compound; system; method; remark; spin-up minus spin-down electron count in the atom's Voronoi cell [electrons]
ferroelectric orthorhombic HfO2; defect pair of a strontium-on-hafnium substitution and interstitial hydrogen, charge 0, spin 1/2, about C1 symmetry, nucleus: Hf with 7 O at 2.01 to 2.27 Å, 3.99 Å from the atom with the most spin; PBEsol on HSE06 geometries; "this charge is never the stable one; the electron may be partly the host's own"; 0.009